First-principles data

* nickel metasilicate [C2/c], (001) slab, 4.9 Å thick film: HSE06 (remark: doubtful: the cells may differ in a second way, such as a distortion that only some of them made, so their differences needn't come from the stated change) surface energy per unit area 1.19 J/m2
* ClI2Li3 [Imm2], (100) slab, 8.6 Å thick film: HSE06 ionization potential (IP) 7.23 eV
* BiSbSeTe2 [Cm], nanosheet, number of layers: 1: rVV10 hole eff. mass (directional harmonic avg.) 0.496 m_e
* zirconium monosulfide [P4/nmm], Mg incorporated on the Zr sublattice, 25% Mg-doped: optB88-vdW density of states N(E) averaged over approximately EF ± 0.4 eV 0.376 states/eV per atom
* D022 MoNi3, (100) slab, 7.1 Å thick film: HSE06 (remark: doubtful: it includes the strain energy of another functional's geometry) surface energy per unit area 2.70 J/m2
* M-europium tantalate, Cl incorporated on the O sublattice (3-fold site), 1-in-16 replacement: r²SCAN density of states N(E) averaged over approximately EF ± 0.4 eV 0.250 states/eV per atom, DOS spin polarization near EF 100 %, total spin magnetic moment of the cell 25 Bohr magnetons, maximum atom-resolved spin moment 6.216 Bohr magnetons
* Zr5Ga2Sb [Fmmm]: BEEF-vdW density of states N(E) averaged over approximately EF ± 0.4 eV 1.143 states/eV per atom
* NbW2Mo4 [I4mm]: N12 computed bandgap 0.00 eV
* Cu2HgSnSe3S [Cm]: HSE06 me* 0.07 m_e
* AlAu2Sr2 [Fdd2]: GGA-PBEsol bulk modulus B0 49 GPa
* ordered Cs0.5Rb0.5Hg [P-1]: LDA density of states N(E) averaged over approximately EF ± 0.4 eV 0.624 states/eV per atom
* Co10FeNi [Pmm2]: HSEsol magnetic moment 1.82 μB/atom
* CaGa2Pt [Cmcm], (010) slab, 5.0 Å thick film: HSE06 (remark: doubtful: it includes the strain energy of another functional's geometry) surface energy per unit area 0.96 J/m2
* Ti3Fe2Pd, (110) film, about 8 Å thick (on the ordered crystal's own axes): r²SCAN density of states N(E) averaged over approximately EF ± 0.2 eV 0.752 states/eV per atom
* CsAlTe2 [C2/c], Se substituting for Te, 1 in 24: GGA-PBEsol energy of substitution -0.67 eV
* Hf2PdPt3, (110) slab, ~7 Å thick: v2-sregTM E_vac − EF 4.52 eV